Calculated properties

Formula & Space group & Method & Remark & net spin moment [μB/atom] \\
\hline
GaFeCr$_4$Si$_2$ & I4/mcm & r2SCAN & - & 0.4 \\
PI3 & P63 & optB86b-vdW & - & 0.0 \\
MnLiBO$_3$ & Cc & r2SCAN+U & - & 0.0 \\
KC$_8$Br & Pmmm & r2SCAN & - & 0.0 \\
V$_4$Ca$_5$O$_9$ & I4/mmm & r2SCAN & - & 0.0 \\
BaCeF6 & Cmme & r2SCAN+U & - & 0.0 \\
AgTmCa$_2$Te$_4$ & Cmmm & HSEsol & 4f moments left out & 0.0 \\
VO$_2$F & C2 & r2SCAN+rVV10 & - & 0.0 \\
GdC$_6$ & P6/mmm & r2SCAN & - & 0.0 \\
RuGdPO & P4/nmm & PBE & - & 0.0 \\
LiRbSiP$_2$ & Cccm & r2SCAN+rVV10 & - & 0.0 \\
Ti$_2$PdO$_6$ & P-31m & r2SCAN+rVV10 & - & 0.0 \\
Bi$_2$LuO$_4$I & P4/mmm & PBE & - & 0.0 \\
TiRhZn2 & Fm-3m & r2SCAN & - & 0.0 \\
V$_4$Cr$_2$C$_3$H$_3$ & C2/m & r2SCAN & - & 0.0 \\
PaIn3 & Pm-3m & r2SCAN & - & 0.0 \\
InCuRb$_2$Cl$_6$ & P-3m1 & r2SCAN+rVV10 & - & 0.0 \\
Zr$_6$N$_6$I$_3$Cl$_5$ & P1 & r2SCAN+rVV10 & - & 0.0 \\
CuLaOTe & P4/nmm & HSE06 & - & 0.0 \\
SiC$_2$F$_5$ & P1 & r2SCAN+rVV10 & - & 0.0 \\
Cs2TlBiSb2 & Cmcm & r2SCAN+rVV10 & - & 0.0 \\
WVBa$_2$O$_6$ & P4/mmm & r2SCAN+U & - & 0.0 \\
RbK2Ag3P2 & R-3m & HSEsol & - & 0.0 \\
VMn$_6$LaO$_{12}$ & R-3 & r2SCAN & - & 1.3 \\
Nb$_{13}$Sb$_3$ & Fm-3 & PBE & - & 0.0 \\
CoAgF$_5$ & C2/c & r2SCAN & - & 0.0 \\
Hf$_2$LuRbO$_6$ & Pmc2$_1$ & r2SCAN & - & 0.0 \\
ULuBa$_2$O$_6$ & Fm-3m & PBE & - & 0.1 \\
ThY$_2$CaTe$_6$ & Pmc2$_1$ & r2SCAN+rVV10 & - & 0.0 \\
Ir$_2$LaSb$_2$ & P4/nmm & r2SCAN & - & 0.1 \\
CaNb2O4 & Pnnm & PBE & - & 0.0 \\
KInPo2 & I4/mcm & PBE & - & 0.0 \\